Formula	Method	Remark	Specific resistance [fΩ m²]	Average electron reflection coefficient [%]	Landauer G/A [×10¹⁵ S/m²]
the (31-43) twin boundary in hcp Os	LAK + Landauer transport	the same calculation in r2SCAN missed its lab check	0.993	55.7	0.5613